{"formula": "bare MgO(100) surface", "case": "C atom (bonded to 3 H and Al, and to Mg of the surface) of intact adsorbed AlMe3, at a coverage of 0.71/nm²", "xc": "PBEsol ΔSCF on r2SCAN+rVV10 geometries", "remark": "not checked against measurements", "core-level C 1s binding-energy shift (relative to C bonded to 3 H and Al in gaseous AlMe3) [eV]": -1.69}
{"formula": "one iron atom on an unsupported, defect-free monolayer of 1H-WS2", "case": "saddle-point geometry for through-sheet diffusion", "xc": "r2SCAN+rVV10", "deformation energy of the sheet [eV]": 4.06}
{"formula": "SiMe3(NEt2) adsorbed on hydroxylated monoclinic HfO2(-111), with 2.3 terminal OH and 2.3 bridging OH per nm²", "case": "coverage 0.76 per nm², intact", "xc": "r2SCAN+rVV10", "net Bader charge on the adsorbate [e]": 0.05, "vacuum level shift on adsorption [eV]": -0.54}
{"formula": "the gas-phase reaction Ga(iBu)3 → Ga(iBu)2 + iBu", "xc": "a collision-limit estimate on CCSD(T)//PBE0-D3(BJ)", "remark": "not checked against measurements", "log10 of an upper bound on the high-pressure rate constant in s⁻¹ (200 °C)": -12.6, "log10 of an upper bound on the high-pressure rate constant in s⁻¹ (300 °C)": -6.6, "log10 of an upper bound on the high-pressure rate constant in s⁻¹ (400 °C)": -2.4}
{"formula": "interstitial La atom in amorphous SiOC with 9% C and no H", "case": "ground-state site in each structural model, averaged over models", "xc": "DFT-r2SCAN", "remark": "not checked against measurements; the glass is a bond-switching model", "transition level above valence band (+1/0) [eV]": 4.01}
{"formula": "ZnTe", "case": "Si-on-Te substitution (Si_Te)", "xc": "DD-RSH-CAM", "remark": "a further charge may be stable", "highest stable charge [e]": 0.00, "lowest stable charge [e]": -2}
{"formula": "F_O in low-density a-InGaZnO4 (5.53 g/cm³)", "case": "charge +1, as a fluoride ion, with F bonded to Ga at 1.91 Å, Zn at 2.07 Å, In at 2.45 Å", "xc": "DFT-r2SCAN", "remark": "a learned potential made the glass", "highest harmonic wavenumber of the defect's atoms, with the host held [cm-1]": 441, "Bader charge of that F [e]": -0.80}
{"formula": "bare monoclinic-phase ZrO2 (-111) substrate", "case": "surface Zr atom (bonded to 5 O, and to Cl of the adsorbate; 0.8 Å below the adsorbate-free surface's top heavy atom) beside reacted AlCl3 (split into AlCl2 (on O and Zr) and Cl (on Zr)), at a coverage of 0.75/nm²", "xc": "r2SCAN ΔSCF on r2SCAN+rVV10 geometries", "remark": "its lab check passed, but had no case like this; other products may be lower; less sure for a transition metal in a compound", "core-level Zr 3d5/2 binding-energy shift (relative to the substrate's own line) [eV]": -0.02, "initial-state part of the Zr 3d5/2 shift (relative to the substrate's own line) [eV]": -0.17, "final-state (screening) part of the Zr 3d5/2 shift (relative to the substrate's own line) [eV]": 0.15}
{"formula": "amorphous In-Ga-Zn oxide (In:Ga:Zn = 4:1:1)", "case": "O atom (bonded to 2 In, 1 Ga and 1 Zn at 2.06 to 2.18 Å), defect-free, quenched sample 4", "xc": "r2SCAN with semicore states", "remark": "such values missed their lab check; a learned potential made the glass", "quadrupole coupling C_Q of ¹⁷O [MHz]": -1.10}
{"formula": "amorphous SiO2 with 4.1 OH per nm²", "case": "reaction [C2H3O2]* + Ru(cymene)(chd) → [C2H3O2]Ru(cymene)* + chd (Ru(cymene)(chd) = (1,3-cyclohexadiene)(p-cymene)ruthenium) at a full inhibitor layer of acetic acid (bound by AcOH + OH* → C2H3O2* + H2O; 3.4 per nm²), less one molecule per cell,, 1.45 nm² cell, gas at 10 Pa", "xc": "transition-state theory on HSE06-D3(BJ)//r2SCAN+rVV10", "remark": "not checked against measurements; from a constrained structure, not a true saddle; one patch of a glass that a learned potential made; the slab has a lower form; the true top may be higher; with estimated vibrations", "log10 of the net rate per site in s⁻¹, ignoring competing reactions (150 °C)": -31.7, "log10 of the net rate per site in s⁻¹, ignoring competing reactions (250 °C)": -26.1, "log10 of the net rate per site in s⁻¹, ignoring competing reactions (350 °C)": -22.3}
{"formula": "Ir⁻ + O2CH channel in DEA to Ir(O2CH) in the gas phase", "xc": "PBE0-D3(BJ)//ωB97X-D3(BJ)", "remark": "not checked against measurements; a ground state's spin is unsure", "thermochemical threshold energy at 0 K [eV]": 1.58}
{"formula": "zinc-blende SiGe", "case": "Rh-on-Si substitution (Rh_Si), an ordered alloy, charge -1, atom: Si with 4 Ge at 2.33 to 2.40 Å, 4.1 Å from the defect", "xc": "DFT-r2SCAN", "remark": "metastable, as the same atoms form a lower defect", "Bader charge of Si (ground state) [e]": 0.42, "change in the Bader charge of Si (from the perfect crystal) [e]": 0.07}
{"formula": "cubic BAs", "case": "Be-on-B substitution (Be_B), N_defect = 1e20 cm^-3, charge state -1, free-carrier scattering omitted", "xc": "HSE06 (partly with r2SCAN force constants) + T-matrix and Boltzmann transport", "remark": "the same calculation in r2SCAN missed its lab check on dopants that give free carriers", "reduction of the lattice thermal conductivity at 300 K [%]": 81, "added thermal resistivity at 300 K [m K/kW]": 2.5}
{"formula": "Mg impurity at the Sigma 11 (113) symmetric tilt boundary about [1-10] in fcc Cu", "case": "1 solute atom per 0.85 nm²", "xc": "DFT-r2SCAN", "remark": "this method missed its lab check", "segregation energy from a substitutional site in bulk Cu (negative if bound) (most stable site) [eV]": -0.24}
{"formula": "sodium- and yttrium-codoped wurtzite ZnO, with 4.17% and 4.17% of cation sites occupied, respectively", "case": "zero stress, one Zn44Na2Y2O48 special quasirandom structure (SQS), single-domain", "xc": "r2SCAN+rVV10", "remark": "not checked against measurements", "piezoelectric constant e33 [C/m²]": 1.56, "piezoelectric constant e31 [C/m²]": -0.68, "piezoelectric constant e15 [C/m²]": -0.51, "piezoelectric constant e31,f of a clamped film [C/m²]": -1.63}
{"formula": "monoclinic P21/c phase of ZrO2 with 6.25 cat.% Al, a compensating O-vacancy site fraction of 1.56% and an uncompensated one of 1.56%", "case": "zero external stress, random alloy modelled by one Zr30Al2O62 SQS", "xc": "DFT-r2SCAN", "remark": "not checked against measurements", "energy relative to the polar Pca21 phase [meV per formula unit]": -26.9}